DFT results

Task: estimate the MACE-MPA-0 (machine-learned potential) result for La4Zr3O12 (R-3) (+3% shear strain between [11-20] and [0001]).
Answer: energy relative to the unstrained structure 2.803 meV/atom and shear component of the stress tensor 2.116 GPa

Task: estimate the DFT-PBEsol result for trigonal Te (P3221) (-0.8% uniaxial strain along [1-100]).
Answer: energy relative to the unstrained structure 0.227 meV/atom and uniaxial stress σ (positive in tension) -0.262 GPa

Q: What does DFT-PBE give for K2Li3GaO4 (P21/c) (+0.8% biaxial strain in the (001) plane)?
A: The energy relative to the unstrained structure is 0.350 meV/atom and the direction-averaged in-plane stress σip (positive for tension) is 0.761 GPa.

Q: What does MACE-MPA-0+D3(BJ) (machine-learned potential) give for hexagonal WS2 (P6_3/mmc) (under uniaxial strain of +1.2% in the [11-20] direction)?
A: The energy relative to the unstrained structure is 1.954 meV/atom and the uniaxial stress σ (positive in tension) is 2.869 GPa.

Q: What does PET-OMat-S (machine-learned potential) give for rhombohedral Ni4AgCuSn2 (R-3m) (under uniaxial strain of +0.8% in the [1-100] direction)?
A: The energy relative to the unstrained structure is -0.004 meV/atom and the uniaxial stress σ (positive in tension) is -0.015 GPa.

Task: estimate the SevenNet-0 (machine-learned potential) result for rhombohedral Cr2FeCoO6 (R3) ((11-20) in-plane biaxial strain of +1%).
Answer: energy relative to the unstrained structure 1.293 meV/atom and direction-averaged in-plane stress σip (positive for tension) 1.971 GPa

Task: estimate the SevenNet-0 (machine-learned potential) result for hexagonal CrSi2 (under uniaxial strain of +3% in the [0001] direction).
Answer: energy relative to the unstrained structure 5.536 meV/atom and uniaxial stress σ (positive in tension) 4.846 GPa

Q: What does MACE-MPA-0 (machine-learned potential) give for rhombohedral Ga2CS (R3m) (under uniaxial strain of +2% in the [0001] direction)?
A: The energy relative to the unstrained structure is 2.405 meV/atom and the uniaxial stress σ (positive in tension) is 2.324 GPa.

Task: estimate the PET-OMAD-S (machine-learned potential) result for Rb2ClBr (P4/mmm) (+3% biaxial strain in the (001) plane, other dimensions held).
Answer: energy relative to the unstrained structure 7.676 meV/atom and direction-averaged in-plane stress σip (positive for tension) 1.213 GPa

Q: What does MACE-MPA-0 (machine-learned potential) give for orthorhombic ZrHf2NbN4 (Cmmm) (under uniaxial strain of -2.4% in the [010] direction)?
A: The energy relative to the unstrained structure is 10.10 meV/atom and the uniaxial stress σ (positive in tension) is -12.05 GPa.

Q: What does GFN1-xTB (tight binding) give for trigonal Ga5AlPAs5 (P3m1) (uniaxial ε_[1-100] = +1.5%, ε⊥ = 0)?
A: The energy relative to the unstrained structure is 1.571 meV/atom and the uniaxial stress σ (positive in tension) is 1.459 GPa.

Task: estimate the SevenNet-l3i5 (machine-learned potential) result for rhombohedral WCo2Ni2Si7 (R3m) ((0001) in-plane biaxial strain of -1%).
Answer: energy relative to the unstrained structure 1.820 meV/atom and direction-averaged in-plane stress σip (positive for tension) -2.156 GPa

Q: What does MACE-MPA-0 (machine-learned potential) give for monoclinic In3N2P (Cm) ([001]–[010] shear strain: +5.4%)?
A: The energy relative to the unstrained structure is 4.879 meV/atom and the shear component of the stress tensor is 1.547 GPa.

Q: What does optB88-vdW give for HfSSe (P3m1) (+4.5% uniaxial strain along [0001], other dimensions held)?
A: The energy relative to the unstrained structure is 4.749 meV/atom and the uniaxial stress σ (positive in tension) is 1.206 GPa.

Q: What does GFN1-xTB (tight binding) give for Cu (Fm-3m) (+1.5% biaxial strain in the (110) plane)?
A: The energy relative to the unstrained structure is 1.291 meV/atom and the direction-averaged in-plane stress σip (positive for tension) is 1.225 GPa.

Task: estimate the DFT-PBE result for rhombohedral YSc2In2N5 (R3m) (under uniaxial strain of +0.75% in the [1-100] direction).
Answer: energy relative to the unstrained structure 0.489 meV/atom and uniaxial stress σ (positive in tension) 2.003 GPa